First-principles data

zinc blende GaN co-doped with 37.5% Zn and 12.5% W on the cation sites, cell and ions relaxed to zero stress, single Ga24Zn18W6N48 SQS cell by LDA (remark: not checked against measurements; a structure has almost no gap, so the k-mesh may be too coarse) → energy relative to the wurtzite-type (B4) structure -52.1 meV per formula unit
rock salt AlN with Ti on 2.08% of the cation sites and C on 2.08% of the anion sites, stress-free, one quasi-random Al47TiCN47 cell by PBEsol (remark: the same calculation in r2SCAN+rVV10 missed its lab check) → energy relative to the wurtzite-type (B4) structure 198.9 meV per formula unit